Simulation summary

r2SCAN meta-GGA gives a (110) surface slab of La3AuZn2 (≈8-Å-thick layer) a density of states within about 0.2 eV of the Fermi energy of 0.997 states/eV per atom. GGA-PBEsol gives a Ca6Mg2O(111) slab (No. 225) (5.8 Å thick film) (remark: doubtful) a density of states within about 0.2 eV of the Fermi energy of 1.085 states/eV per atom. GGA-PBEsol gives Hf2Pd3Ag (P4mm) a density of states within about 0.2 eV of the Fermi energy of 0.373 states/eV per atom, a Voigt–Reuss–Hill shear modulus of 65.96 GPa, an E_Hill of 175.1 GPa, an elastic stiffness constant C11 of 218.0 GPa, an elastic stiffness constant C12 of 159.4 GPa and an elastic stiffness constant C13 of 121.6 GPa. GGA-PBEsol predicts that a Co7Cu(100) slab (No. 44) (6.1 Å thick film) has a density of states within about 0.2 eV of the Fermi energy of 1.069 states/eV per atom, a spin polarisation in the vicinity of the Fermi level of -71.87 % and a maximum site-projected spin moment of 1.910 Bohr magnetons. optB88-vdW gives a HfRuPdGa(100) slab (No. 119) (4.2 Å thick film) a density of states within about 0.2 eV of the Fermi energy of 0.641 states/eV per atom. HISS gives a (100) surface slab of Zn2InAl2 (about 10 Å thick, orientation given in the ordered crystal's axes, with thallium in place of the outermost indium) a density of states within about 0.2 eV of the Fermi energy of 0.324 states/eV per atom. r2SCAN meta-GGA gives a Rh2AgSn4(10-11) slab (No. 166) (3.6 Å thick film) a density of states within about 0.2 eV of the Fermi energy of 0.647 states/eV per atom. GGA-PBEsol predicts that rock salt yttrium monoselenide (No. 225) has a density of states within about 0.2 eV of the Fermi energy of 0.492 states/eV per atom and a ⟨v_F⟩ of 8.498 10⁵ m/s. GGA-PBEsol predicts that a BaFe2Se4(101) slab (No. 87) (12.9 Å thick film) (remark: not the ground state; doubtful) has a density of states within about 0.2 eV of the Fermi energy of 0.979 states/eV per atom. HSEsol+SOC predicts that a Ta3TiC2Sn2(11-20) slab (No. 156) (8.0 Å thick film) has a density of states within about 0.2 eV of the Fermi energy of 0.394 states/eV per atom. GGA-PBEsol predicts that trititanium aluminide (Ti3Al) (No. 59) has a density of states within about 0.2 eV of the Fermi energy of 0.936 states/eV per atom. SCAN gives the (100) surface of Ga2SbS4 (I4/m) (14.4 Å film) a density of states within about 0.2 eV of the Fermi energy of 0.663 states/eV per atom.